DFT results

crystal	symmetry	case	method	remark	result
Ni4La2GeSb3	P-4m2	As(Sb) (4-fold site), 1 in 12	HSE06	doubtful: it includes the strain energy of another functional's geometry	substitutional energy -0.5 eV
Be2SrP2	I4/mmm	(100) slab, 9.1 Å film	LAK	doubtful: it includes the strain energy of another functional's geometry	surface energy σ 1.1 J/m2
HfNi2Si2	I4/mmm	Pd substituting for Si, 10% Pd	r2SCAN	-	density of states within about 0.4 eV of the Fermi energy 0.584 states/eV per atom
Hg3ZnCd2S5Te	P1	-	PBEsol	-	ΔHf -0.4 eV per atom
Ag6AsPO6	R3	-	r2SCAN+D4	-	mean atomic volume 14 Å3/atom
Al2NiCo	P4/mmm	-	r2SCAN	-	density of states within about 0.4 eV of the Fermi energy 0.372 states/eV per atom; spin polarisation near the Fermi level 21.21 %; largest single-site spin moment (m_max) 0.770 μ_B
ordered PbS0.5Se0.5	I41/amd	(001) slab, 9.0 Å film	r2SCAN+rVV10	-	electron affinity (EA) 3.6 eV
Bi4Sc5Se	I4/mmm	-	r2SCAN	-	ΔHf -1.0 eV per atom
CuAgCdGeTe4	C2	-	PBEsol	-	ΔH_mix relative to Cu2CdGeTe4 (I-42m) and Ag2CdGeTe4 (I-42m) -1.396 meV/atom
MoTa3	Immm	(010) slab, 9.2 Å film	EAM (force field)	-	surface energy σ 2.1 J/m2
Al6Cu2Mo3Nb	P3m1	-	PBEsol	-	ΔHf -0.3 eV per atom
VCo2Si2	I4/mmm	-	PBEsol	-	density of states within about 0.4 eV of the Fermi energy 0.855 states/eV per atom
ScHf4N4	I4/m	(001) surface, 9.0 Å film	PBEsol	-	density of states within about 0.2 eV of the Fermi energy 0.421 states/eV per atom
lithium arsenide	P63/mmc	(0001) slab, 7.8 Å film	r2SCAN	-	E_vac − E_VBM 3.1 eV
Al2In2ScN5	Cm	-	PET-MAD-S 1.6+D3(BJ) (machine-learned potential)	-	ΔHf -1.1 eV per atom
BeZn3S2Se2	R3m	-	r2SCAN	-	ΔHf -0.9 eV per atom